DFT results

Within r2SCAN+rVV10, an M-phase (P21/c) Hf<sub>0.5</sub>Zr<sub>0.5</sub>O<sub>2</sub> (100) film with 6 layers of metal ions and vacuum on both sides (Hf and Zr in alternate planes, with 1 HF taken up on each face per 27 Å² cell) (remark: not checked against measurements) is found to have a longitudinal surface stress along the 5.21 Å edge of the surface cell (negative if compressive) of 0.58 N/m, an in-plane surface stress normal to the 5.21 Å lattice vector (positive = tensile) of -0.42 N/m and an absolute shear surface stress along the 5.21 Å lattice vector of 0.00 N/m.